Calculated properties

Task: estimate the r2SCAN result for CsPuTeO6 (Imma).
Answer: distance to the convex hull 0.0 meV atom⁻¹, cohesive energy (E_coh) 4.65 eV atom⁻¹, ρ_calc 6.48 g/cm3 and heat of formation with spin-orbit effects included -2.103 eV atom⁻¹

Q: What does HSE06 give for CsTlSiF6 (P312)?
A: The calculated bandgap energy is 5.71 eV.

Q: What does r2SCAN give for La3Au3Si2 (Cmcm)?
A: The cell volume per atom is 24.8 Å³/atom.

Task: estimate the r²SCAN+rVV10 result for GdZnInTe3 (Cmcm).
Answer: Vzz(Gd) 4.47 ×10²¹ V/m², Gd quadrupolar asymmetry parameter ηQ 0.51, magnitude of the Gd quadrupole coupling constant 137 MHz, highest-frequency Gd NQR line 71.5 MHz, Vzz(Zn) -1.87 ×10²¹ V/m² and Zn quadrupolar asymmetry parameter ηQ 0.72